Computed values

Q: What does DFT (PBEsol) give for NiRh$_4$La$_2$As$_3$ [P-4m2, No. 115]?
A: The lattice constant a is 4.189 Å, the lattice constant c is 10.04 Å, the density is 9.165 g/cm³ and the mean distance to the nearest neighbour is 2.584 Å.